CdHgZn2S4 (010) surface in Cm, 9.9 Å thick film by PBE+D3 (remark: doubtful: it includes the strain energy of another functional's geometry) -> surface energy σ 0.45 J m⁻²
B2 TiRu in Pm-3m, (110) surface, 13.1 Å film by DFT (r2SCAN) (remark: doubtful: it includes the strain energy of another functional's geometry) -> surface energy σ 2.80 J m⁻²
MoFe3 (0001) surface in P63/mmc, 4.0 Å thick film by EAM (force field) -> surface energy σ 1.41 J m⁻²
ZrNb2 (010) surface in Fmmm, 4.9 Å thick film by ADP (force field) -> surface energy σ 1.19 J m⁻²
HfVO4 (110) surface in I41md, 7.1 Å thick film by DFT-PBE -> surface energy σ 0.72 J m⁻²
InSn (010) surface in C2/m, 11.3 Å thick film by AM05 (remark: doubtful: it includes the strain energy of another functional's geometry) -> surface energy σ 0.43 J m⁻²
RbAu (110) surface in Pm-3m, 8.9 Å thick film by PW91 (remark: doubtful: it includes the strain energy of another functional's geometry) -> surface energy σ 0.15 J m⁻²
Ti2N2O in Cmc21, (010) surface, 6.1 Å film by PBEsol+U (remark: doubtful: it includes the strain energy of another functional's geometry) -> surface energy σ 1.49 J m⁻²
Nb2N3 (10-10) surface in P-3m1, 5.2 Å thick film by DFT (LDA) (remark: doubtful: it includes the strain energy of another functional's geometry) -> surface energy σ 2.52 J m⁻²
S-phase MgCuAl2 (001) surface, 3.5 Å thick film by DFT-PBEsol -> surface energy σ 1.61 J m⁻²
SnSi2N4 in P21/m, (010) surface, 4.6 Å film by PBEsol+D3(BJ) (remark: doubtful: it includes the strain energy of another functional's geometry) -> surface energy σ 2.59 J m⁻²
LaMnSi2 in Cmcm, (001) surface, 10.0 Å film by DFT-PBEsol -> surface energy σ 1.59 J m⁻²
orthorhombic CuS (001) surface, 13.7 Å thick film by DFT-PBEsol (remark: doubtful: it includes the strain energy of another functional's geometry) -> surface energy σ 0.77 J m⁻²
half-Heusler ScAuSn in F-43m, (110) surface, 11.3 Å film by DFT-PBEsol -> surface energy σ 1.47 J m⁻²
PtNiSi2 (100) surface in Pmn21, 14.0 Å thick film by revPBE (remark: doubtful: it includes the strain energy of another functional's geometry) -> surface energy σ 1.62 J m⁻²
Nb2CN in P-3m1, (10-10) surface, 10.4 Å film by PET-MAD-S 1.6 (machine-learned potential) -> surface energy σ 2.53 J m⁻²
TiSi in Cmmm, (010) surface, 8.4 Å film by r2SCAN+rVV10 -> surface energy σ 1.43 J m⁻²
CoNiIn2 (110) surface in P4/mmm, 4.4 Å thick film by DFT-PBEsol -> surface energy σ 1.22 J m⁻²
NiSi (010) surface in Pmmn, 8.2 Å thick film by SevenNet-l3i5 (machine-learned potential) (remark: doubtful) -> surface energy σ 1.56 J m⁻²
PbHCl (11-20) surface in P63/mmc, 3.9 Å thick film by DFT-PBE (remark: doubtful: it includes the strain energy of another functional's geometry) -> surface energy σ 0.07 J m⁻²
TlGaSe2 (100) surface in I4/mcm, 3.9 Å thick film by DFT (r2SCAN) (remark: doubtful: it includes the strain energy of another functional's geometry) -> surface energy σ 0.22 J m⁻²
Ca4AsSbO (100) surface in I4mm, 6.8 Å thick film by DFT-PBE (remark: doubtful: it includes the strain energy of another functional's geometry) -> surface energy σ 0.88 J m⁻²
Cd2HgSTe2 (010) surface in Imm2, 4.5 Å thick film by WC (remark: doubtful: it includes the strain energy of another functional's geometry) -> surface energy σ 0.19 J m⁻²
WP2 (100) surface in C2/m, 7.4 Å thick film by DFT-PBE -> surface energy σ 1.53 J m⁻²
B20 CoSi (001) surface in P213, 4.4 Å thick film by PET-OMAD-S+D3(BJ) (machine-learned potential) -> surface energy σ 3.05 J m⁻²
W2MoN3 in P-62m, (10-10) surface, 12.9 Å film by PET-MAD-S 1.6 (machine-learned potential) -> surface energy σ 2.20 J m⁻²
AgInSn in P3m1, (11-20) surface, 5.2 Å film by r2SCAN+D3(BJ) (remark: doubtful: it includes the strain energy of another functional's geometry) -> surface energy σ 0.63 J m⁻²
CoPt2Ni3 (100) surface in C2/m, 12.8 Å thick film by PET-OMat-S (machine-learned potential) -> surface energy σ 1.42 J m⁻²
Ag2S (100) surface in Cmcm, 4.6 Å thick film by DFT-PBEsol -> surface energy σ 0.32 J m⁻²
ZrO2 (100) surface in P42/nmc, 5.3 Å thick film by DFT-PBE (remark: doubtful: it includes the strain energy of another functional's geometry) -> surface energy σ 1.52 J m⁻² [observed: ZrO2 (tetragonal, P42/nmc): mean surface energy 0.9 J/m² (powder, nanostructure, surface enthalpy, nanocrystalline, area from XRD crystallite size, oxide melt solution calorimetry)]
Ni3In2Sb2 in C2/m, (001) surface, 5.1 Å film by DFT (r2SCAN) (remark: doubtful: it includes the strain energy of another functional's geometry) -> surface energy σ 0.87 J m⁻²
In3NPAs (11-20) surface in P3m1, 8.0 Å thick film by r2SCAN+rVV10 (remark: doubtful: it includes the strain energy of another functional's geometry) -> surface energy σ 0.57 J m⁻²